Computed values

dicobalt boride (space group I4/mcm) / r2SCAN+DMFT at 600 K with a fixed double counting, paramagnetic, with an assumed rate for phonons (remark: with mostly assumed scattering) / DMFT-calculated specific electrical resistance at 600 K: 54 μΩ·cm
Fe6Ga2B (space group P-62m) / r2SCAN+DMFT at 600 K with a fixed double counting, paramagnetic, with an assumed rate for phonons / DMFT-calculated specific electrical resistance at 600 K: 135 μΩ·cm / Seebeck coefficient S at T = 600 K from dynamical mean-field theory: -3.9 μV K⁻¹
Sc2Fe3Si (space group P63/mmc) / r2SCAN+DMFT at 600 K with a fixed double counting, paramagnetic, with an assumed rate for phonons / DMFT-calculated specific electrical resistance at 600 K: 133 μΩ·cm
D019 Fe3Ge (space group P63/mmc) / r2SCAN+DMFT at 600 K with a fixed double counting, paramagnetic, with an assumed rate for phonons / DMFT-calculated specific electrical resistance at 600 K: 107 μΩ·cm